Calculations on adsorbed (CH₃)₂NNH₂ → adsorbed CH₃N(CH₂)NH₂ + adsorbed H on Rh(111) bearing 2.5 Me-amd ligands per nm² (1.57 nm² cell, Me-amd: N,N'-dimethylacetamidinate) with RPBE//rev-vdW-DF2 (remark: any barrier to entering the layer is left out) yield an energy of the activated complex relative to the reactant in the gas phase of 1.79 eV.

With HSE06 ΔSCF on r2SCAN geometries, we obtain for an O atom (neighbours Ga at 1.90 Å (which has 4 O), Zn at 1.92 Å (4 O), Ga at 1.95 Å (5 O), Zn at 2.40 Å (4 O); 2.44 Å from the defect) at interstitial H (charge -1; as H on metal; nearest metals Ga at 1.7 Å, Zn at 1.9 Å, Zn at 2.6 Å, Ga at 3.1 Å and Ga at 3.3 Å) in amorphous multicomponent oxide with In, Ga and Zn cations in a mole ratio of 1:4:1 (remark: not checked against measurements; a learned potential made the glass; usually not the lowest form at this charge; without the cell's charged background, about 0.2 eV higher per unit of positive charge) an O 1s XPS binding energy shift vs. the mean over O atoms in the defect-free film of -0.51 eV.

With r2SCAN+rVV10, we obtain for ZnEt2 adsorbed on bare 4H-SiC(11-20) (molecularly adsorbed at 0.93 per nm²) (remark: at best metastable, as a reacted form is lower in r2SCAN+rVV10) a surface deformation energy of 1.15 eV, a molecular deformation energy on adsorption of 3.22 eV, an interaction energy of the deformed adsorbate and surface of -7.39 eV and a ΔEc,nl on adsorption (nonlocal dispersion term) of -0.58 eV.

With r2SCAN, we obtain for 1.56 at.% Zn-substituted Ge (Fd-3m, impurity density 6.8×10²⁰ cm⁻³) (periodic array of neutral dopants, at the undoped r2SCAN lattice, conduction band edge taken at L) (remark: not checked against measurements) a Δ(E_VBM − EF) on switching on spin-orbit coupling for the pristine host in the rigid-band approximation (RBA) at the same p-type carrier density of 0.092 eV.

Calculations on an In atom (bonded to 5 O; 3.58 Å from the defect) at an O vacancy (charge +2; the missing O was bonded to 2 In and 1 Zn; nearest metals Zn at 2.2 Å, In at 2.3 Å, In at 2.9 Å, Ga at 3.0 Å and In at 3.6 Å) in amorphous multicomponent oxide with In, Ga and Zn cations in a mole ratio of 10:1:1 with r2SCAN (remark: not checked against measurements; a learned potential made the glass; without the cell's charged background, about 0.2 eV higher per unit of positive charge; with the core hole its sign may differ) yield an initial-state ΔBE(In 1s) vs. the In mean in the defect-free film of -0.20 eV and an initial-state contribution to the In 1s binding energy shift, referenced to the same atom with no defect present of -0.13 eV.

With DD-r2SCAN, we obtain for Mn incorporated on the Ti sublattice (MnTi) in rutile (titanium dioxide) (spin magnetic moments of 4 and 3 μB in charge states +1 and 0, respectively) (remark: the same atoms are lower as another defect; depends on the cell's size; such barriers missed their lab check, and real ones can be far lower) an electron capture barrier Eb (classical, CCD, initial charge state q = +1) of 1.28 eV.

Calculations on P substituting for N at an a-type threading edge dislocation (TED) in gallium nitride (space group P6₃mc) (Burgers vector 1/3⟨11-20⟩, line along [0001], glide plane (1-100), core structure: 8 ring, one defect per 10.4 Å of line) with r2SCAN (remark: not checked against measurements) yield a core-site defect level (+2/0) above bulk Ev of 0.83 eV and a core-site defect level (0/-2) above bulk Ev of 1.98 eV.

Calculations on Si incorporated on the Hf sublattice next to an O interstitial (Si_Hf–Oᵢ) in o-hafnium oxide (space group Pca2₁) (charge -2, at a 3-fold site of O, C1 symmetry, further mode above the host's phonon bands: the only one, largest on an O with 3 Hf and 2 O as neighbours) with r2SCAN yield an ω_harm of 809 cm⁻¹.

Calculations on a Zn atom (neighbours O at 1.98, 1.98 and 2.00 Å; H at 1.69 Å; nearest metal Zn at 2.92 Å; 1.69 Å from the defect) at an O vacancy holding two H (charge +2; as one H on metal and a hydroxyl; the missing O was bonded to 2 In and 2 Zn; nearest metals Zn at 1.9 Å, Zn at 1.9 Å, In at 2.6 Å, In at 2.9 Å and Zn at 3.3 Å) in amorphous In-Zn mixed oxide with a molar In-to-Zn ratio of 1:5 with LAK on r2SCAN geometries (remark: such values missed their lab check; a learned potential made the glass) yield a ⁶⁷Zn quadrupolar coupling constant C_Q of 6.6 MHz and an asymmetry ηQ of the quadrupole coupling tensor of 0.30.

With LAK on r2SCAN geometries, we obtain for an In atom (bonded to 5 O and 1 H; to 6 O without the defect; 2.08 Å from the defect) at an O vacancy holding one H (charge +1; as H on metal; the missing O was bonded to 4 In; nearest metals In at 2.1 Å, In at 2.1 Å, In at 2.4 Å, In at 2.5 Å and Ga at 3.4 Å) in amorphous In-Ga mixed oxide with a molar In-to-Ga ratio of 2:1 (remark: such values missed their lab check, which had only other elements; a learned potential made the glass) a C_Q(¹¹⁵In) of -262 MHz.

Calculations on OH⁻-induced Si–Si cleavage of Si(OH)₃-SiH(SiH₃)₂ in water (cluster model for Si) (microsolvated by 3 extra waters, 1 mol/L etchant, associative route) with LC-ωPBE-D3(BJ)/SMD//B3LYP-D4 (remark: this method missed its lab check; in ωB97M-V/SMD it lies below a neighboring minimum, so is no barrier from that side) yield a ΔG‡ of TS2 (Si–Si scission, 25 °C) measured from the separated reactants of 25.9 kJ mol⁻¹.

With ωB97M-V/SMD//B3LYP-D4, we obtain for the wet-etch step in which H₂O₂ cleaves the Ga-N bond of GaF₂(H₂O)-NHGa(OH)₂(H₂O), a cluster representing GaN, in water without breaking its own O-O bond (plus 3 explicit H2O, etchant conc. 1 M, route beginning with attachment of the incoming group to the metal) (remark: this method missed its lab check; the metal has fewer neighbors than in many solids, so may react far more easily than its film; the metal may hold too few waters; ωB97M-V's barriers on metals are below measured ones; forms with a further bridge, which can be much lower, were left out) a free energy of activation ΔG_act (25 °C, max. rise from reactants or any prior minimum) of 72.6 kJ mol⁻¹ and a common logarithm of the transition-state theory (TST) rate per bond per second in 1 molar etchant at 25 °C of 0.1.